Calculated properties

compound, space group, case, method, effective mass of electrons [mₑ], measured
titania, Fd-3m, "ε_biax = +2.4% in the (001) plane, all other strains zero", PBE+U, 1.18, "unstrained TiO2 (anatase, I41/amd): electron mass 1 m_e (single crystal)"